Computed values

## rhombohedral Ga7Te10 (No. 155), n-type carriers
HSE06 results
Seebeck coefficient at 600 K (doping 1e+18 per cm³): -693 μV/K
Seebeck coefficient at 600 K (doping 1e+19 per cm³): -495 μV/K
Seebeck coefficient at 600 K (doping 1e+20 per cm³): -298 μV/K
Seebeck coefficient at 600 K (doping 1e+21 per cm³): -107 μV/K

## rhombohedral barium zirconium borate (No. 167), hole transport
HSE06+SOC results
Seebeck coefficient at 600 K (doping 1e+18 per cm³): 728 μV/K
Seebeck coefficient at 600 K (doping 1e+19 per cm³): 530 μV/K
Seebeck coefficient at 600 K (doping 1e+20 per cm³): 333 μV/K
Seebeck coefficient at 600 K (doping 1e+21 per cm³): 146 μV/K